First-principles data

1. CuAu-ordered AlGaAs2 in P-4m2, Ar_i defect, an ordered alloy: r2SCAN meta-GGA shortest Ar–Al bond length, q = 0 2.55 Å